DFT results

* SrYAuSe3 (No. 63): r2SCAN+rVV10 shifted to the HSE06 gap computed E_onset − Eg 0.14 eV, lowest photon energy with direct absorption coefficient α_dir ≥ 10 μm⁻¹ 3.15 eV, coefficient of direct absorption for 589 nm light 0.62 per μm, limiting efficiency of a 0.5-micrometre-thick solar cell based on the direct absorption spectrum 18.5 %
* C7H7ClCuNO (P21/c): r2SCAN+rVV10 shifted to the HSE06 gap computed E_onset − Eg 0.15 eV, lowest photon energy with direct absorption coefficient α_dir ≥ 10 μm⁻¹ 3.63 eV, coefficient of direct absorption for 589 nm light 0.00 per μm, limiting efficiency of a 0.5-micrometre-thick solar cell based on the direct absorption spectrum 9.8 %
* Gd3U2O10 (No. 8): r2SCAN+U shifted to the HSE06 gap computed E_onset − Eg 0.10 eV, lowest photon energy with direct absorption coefficient α_dir ≥ 10 μm⁻¹ 2.43 eV, coefficient of direct absorption for 589 nm light 0.00 per μm, limiting efficiency of a 0.5-micrometre-thick solar cell based on the direct absorption spectrum 10.7 %
* Li3Ca2TaS6 (No. 12): r2SCAN shifted to the HSE06 gap computed E_onset − Eg 0.35 eV, lowest photon energy with direct absorption coefficient α_dir ≥ 10 μm⁻¹ 2.82 eV, coefficient of direct absorption for 589 nm light 0.00 per μm, limiting efficiency of a 0.5-micrometre-thick solar cell based on the direct absorption spectrum 8.9 %
* RaPb4S5 (No. 71): r2SCAN shifted to the HSE06 gap+SOC computed E_onset − Eg 0.15 eV, lowest photon energy with direct absorption coefficient α_dir ≥ 10 μm⁻¹ 1.79 eV, coefficient of direct absorption for 589 nm light 19 per μm, limiting efficiency of a 0.5-micrometre-thick solar cell based on the direct absorption spectrum 27.8 %
* LiMn2(P2O7)2 (P1): r2SCAN+U shifted to the HSE06 gap computed E_onset − Eg 0.23 eV, lowest photon energy with direct absorption coefficient α_dir ≥ 10 μm⁻¹ 1.79 eV, coefficient of direct absorption for 589 nm light 0.032 per μm, limiting efficiency of a 0.5-micrometre-thick solar cell based on the direct absorption spectrum 21.4 %
* Rb3Ag2MgF9 (No. 164): r2SCAN shifted to the HSE06 gap computed E_onset − Eg 0.01 eV, lowest photon energy with direct absorption coefficient α_dir ≥ 10 μm⁻¹ 0.71 eV, coefficient of direct absorption for 589 nm light 25 per μm, limiting efficiency of a 0.5-micrometre-thick solar cell based on the direct absorption spectrum 9.4 %
* RbBiSiS4 (No. 14): r2SCAN shifted to the HSE06 gap+SOC computed E_onset − Eg 0.15 eV, lowest photon energy with direct absorption coefficient α_dir ≥ 10 μm⁻¹ 2.63 eV, coefficient of direct absorption for 589 nm light 0.00 per μm, limiting efficiency of a 0.5-micrometre-thick solar cell based on the direct absorption spectrum 13.1 %
* Na3LiU3S8 (No. 166): r2SCAN shifted to the HSE06 gap computed E_onset − Eg 0.08 eV, lowest photon energy with direct absorption coefficient α_dir ≥ 10 μm⁻¹ 2.41 eV, coefficient of direct absorption for 589 nm light 0.00 per μm, limiting efficiency of a 0.5-micrometre-thick solar cell based on the direct absorption spectrum 14.6 %
* YTcO4Br (No. 12): r2SCAN shifted to the HSE06 gap computed E_onset − Eg 0.88 eV, lowest photon energy with direct absorption coefficient α_dir ≥ 10 μm⁻¹ 3.52 eV, coefficient of direct absorption for 589 nm light 0.39 per μm, limiting efficiency of a 0.5-micrometre-thick solar cell based on the direct absorption spectrum 14.6 %
* Tl3PuS3 (No. 11): r2SCAN+rVV10 shifted to the HSE06 gap computed E_onset − Eg 0.44 eV, lowest photon energy with direct absorption coefficient α_dir ≥ 10 μm⁻¹ 2.98 eV, coefficient of direct absorption for 589 nm light 4.0 per μm, limiting efficiency of a 0.5-micrometre-thick solar cell based on the direct absorption spectrum 20.1 %
* 2H-VSe2: r2SCAN+rVV10 shifted to the HSE06 gap computed E_onset − Eg 0.23 eV, lowest photon energy with direct absorption coefficient α_dir ≥ 10 μm⁻¹ 1.46 eV, coefficient of direct absorption for 589 nm light 40 per μm, limiting efficiency of a 0.5-micrometre-thick solar cell based on the direct absorption spectrum 18.3 %
* BaSr5Te6 (No. 12): r2SCAN+rVV10 shifted to the HSE06 gap computed E_onset − Eg 0.65 eV, lowest photon energy with direct absorption coefficient α_dir ≥ 10 μm⁻¹ 3.24 eV, coefficient of direct absorption for 589 nm light 0.00 per μm, limiting efficiency of a 0.5-micrometre-thick solar cell based on the direct absorption spectrum 3.1 %
* Cr3O8 (No. 58): r2SCAN+U shifted to the HSE06 gap computed E_onset − Eg 0.04 eV, lowest photon energy with direct absorption coefficient α_dir ≥ 10 μm⁻¹ 2.14 eV, coefficient of direct absorption for 589 nm light 5.7 per μm, limiting efficiency of a 0.5-micrometre-thick solar cell based on the direct absorption spectrum 29.8 %
* Tl2Ca2O5 (No. 36): r2SCAN shifted to the HSE06 gap computed E_onset − Eg 0.66 eV, lowest photon energy with direct absorption coefficient α_dir ≥ 10 μm⁻¹ 3.23 eV, coefficient of direct absorption for 589 nm light 0.00 per μm, limiting efficiency of a 0.5-micrometre-thick solar cell based on the direct absorption spectrum 6.8 %
* BaAgNpO5 (No. 15): r2SCAN shifted to the HSE06 gap computed E_onset − Eg 0.06 eV, lowest photon energy with direct absorption coefficient α_dir ≥ 10 μm⁻¹ 3.03 eV, coefficient of direct absorption for 589 nm light 0.00 per μm, limiting efficiency of a 0.5-micrometre-thick solar cell based on the direct absorption spectrum 10.7 %
* Bi4SnSe7 (No. 164): r2SCAN+rVV10 shifted to the HSE06 gap computed E_onset − Eg 0.38 eV, lowest photon energy with direct absorption coefficient α_dir ≥ 10 μm⁻¹ 1.56 eV, coefficient of direct absorption for 589 nm light 29 per μm, limiting efficiency of a 0.5-micrometre-thick solar cell based on the direct absorption spectrum 19.5 %
* CaGeS2 (No. 31): r2SCAN shifted to the HSE06 gap computed E_onset − Eg 0.01 eV, lowest photon energy with direct absorption coefficient α_dir ≥ 10 μm⁻¹ 2.19 eV, coefficient of direct absorption for 589 nm light 9.6 per μm, limiting efficiency of a 0.5-micrometre-thick solar cell based on the direct absorption spectrum 30.4 %
* CoRuO4 (No. 14): r2SCAN+U shifted to the HSE06 gap computed E_onset − Eg 0.09 eV, lowest photon energy with direct absorption coefficient α_dir ≥ 10 μm⁻¹ 1.78 eV, coefficient of direct absorption for 589 nm light 40 per μm, limiting efficiency of a 0.5-micrometre-thick solar cell based on the direct absorption spectrum 27.2 %
* CrTeCl (P3m1): r2SCAN+rVV10 shifted to the HSE06 gap computed E_onset − Eg 1.23 eV, lowest photon energy with direct absorption coefficient α_dir ≥ 10 μm⁻¹ 2.32 eV, coefficient of direct absorption for 589 nm light 0.028 per μm, limiting efficiency of a 0.5-micrometre-thick solar cell based on the direct absorption spectrum 6.5 %
* Ag2CuVTe4 (No. 111): r2SCAN+rVV10 shifted to the HSE06 gap computed E_onset − Eg 0.44 eV, lowest photon energy with direct absorption coefficient α_dir ≥ 10 μm⁻¹ 1.67 eV, coefficient of direct absorption for 589 nm light 41 per μm, limiting efficiency of a 0.5-micrometre-thick solar cell based on the direct absorption spectrum 21.2 %
* Mg14CrVO16 (No. 47): r2SCAN+U shifted to the HSE06 gap computed E_onset − Eg 0.36 eV, lowest photon energy with direct absorption coefficient α_dir ≥ 10 μm⁻¹ 5.18 eV, coefficient of direct absorption for 589 nm light 0.00 per μm, limiting efficiency of a 0.5-micrometre-thick solar cell based on the direct absorption spectrum 3.1 %
* CsMnNpS3 (No. 11): r2SCAN+rVV10 shifted to the HSE06 gap computed E_onset − Eg 0.18 eV, lowest photon energy with direct absorption coefficient α_dir ≥ 10 μm⁻¹ 2.03 eV, coefficient of direct absorption for 589 nm light 11 per μm, limiting efficiency of a 0.5-micrometre-thick solar cell based on the direct absorption spectrum 23.5 %
* SrLaNiRuO6 (No. 7): r2SCAN+U shifted to the HSE06 gap computed E_onset − Eg 0.06 eV, lowest photon energy with direct absorption coefficient α_dir ≥ 10 μm⁻¹ 2.97 eV, coefficient of direct absorption for 589 nm light 0.00 per μm, limiting efficiency of a 0.5-micrometre-thick solar cell based on the direct absorption spectrum 8.3 %
* MgNiCrO(PO4)2 (No. 62): r2SCAN+U shifted to the HSE06 gap computed E_onset − Eg 0.26 eV, lowest photon energy with direct absorption coefficient α_dir ≥ 10 μm⁻¹ 3.05 eV, coefficient of direct absorption for 589 nm light 0.00 per μm, limiting efficiency of a 0.5-micrometre-thick solar cell based on the direct absorption spectrum 8.0 %
* CsY2Ag3S5 (No. 63): r2SCAN shifted to the HSE06 gap computed E_onset − Eg 0.19 eV, lowest photon energy with direct absorption coefficient α_dir ≥ 10 μm⁻¹ 3.39 eV, coefficient of direct absorption for 589 nm light 0.00 per μm, limiting efficiency of a 0.5-micrometre-thick solar cell based on the direct absorption spectrum 7.9 %
* Li2UPuF8 (No. 82): r2SCAN+U shifted to the HSE06 gap computed E_onset − Eg 0.00 eV, lowest photon energy with direct absorption coefficient α_dir ≥ 10 μm⁻¹ 1.62 eV, coefficient of direct absorption for 589 nm light 0.00 per μm, limiting efficiency of a 0.5-micrometre-thick solar cell based on the direct absorption spectrum 13.2 %
* BiCoSnO5 (No. 15): r2SCAN+U shifted to the HSE06 gap computed E_onset − Eg 0.07 eV, lowest photon energy with direct absorption coefficient α_dir ≥ 10 μm⁻¹ 3.46 eV, coefficient of direct absorption for 589 nm light 0.00 per μm, limiting efficiency of a 0.5-micrometre-thick solar cell based on the direct absorption spectrum 7.2 %
* FrFeVF6 (No. 74): r2SCAN+U shifted to the HSE06 gap computed E_onset − Eg 0.01 eV, lowest photon energy with direct absorption coefficient α_dir ≥ 10 μm⁻¹ 6.38 eV, coefficient of direct absorption for 589 nm light 0.00 per μm, limiting efficiency of a 0.5-micrometre-thick solar cell based on the direct absorption spectrum 1.3 %
* CoAuF5 (No. 15): r2SCAN+U shifted to the HSE06 gap computed E_onset − Eg 0.06 eV, lowest photon energy with direct absorption coefficient α_dir ≥ 10 μm⁻¹ 2.23 eV, coefficient of direct absorption for 589 nm light 0.00 per μm, limiting efficiency of a 0.5-micrometre-thick solar cell based on the direct absorption spectrum 18.1 %
* MgMnIn4S8 (No. 160): r2SCAN shifted to the HSE06 gap computed E_onset − Eg 1.34 eV, lowest photon energy with direct absorption coefficient α_dir ≥ 10 μm⁻¹ 3.51 eV, coefficient of direct absorption for 589 nm light 0.41 per μm, limiting efficiency of a 0.5-micrometre-thick solar cell based on the direct absorption spectrum 10.0 %
* CuCrP2S6 (P21/c): r2SCAN+rVV10 shifted to the HSE06 gap computed E_onset − Eg 0.06 eV, lowest photon energy with direct absorption coefficient α_dir ≥ 10 μm⁻¹ 2.65 eV, coefficient of direct absorption for 589 nm light 0.00 per μm, limiting efficiency of a 0.5-micrometre-thick solar cell based on the direct absorption spectrum 14.6 %